Calculated properties

Crystal	System	Functional	Remark	Zero-point correction to the reaction energy (from the separated reactants to the separated products) [eV]
F-terminated Si(100)-(2×1), one F per dimer atom	etch step (*Ge)SiF3 + F(g) → *Ge• + SiF4(g) (F• breaking the last Si-Ge back bond, from the Si side; once the site has reacted with 2 F2; Ge in place of two of the site's Si neighbours), 1.18 nm² slab cell	r²SCAN+rVV10	other bonds change too	0.05